Nb2CN (Imm2) by GGA-PBEsol (remark: doubtful: it relaxed to a cell whose proportions differ from the given one's by over 8%) -> bulk modulus K 311 GPa
AgAlSiTe3Se (P1, no. 1) by MACE-MPA-0 (machine-learned potential) -> bulk modulus K 29 GPa
Y6Au4AlGa (I4/mmm, no. 139) by HSE06 -> bulk modulus K 79 GPa
SrPo (Fm-3m) by PBEsol+D3 -> bulk modulus K 37 GPa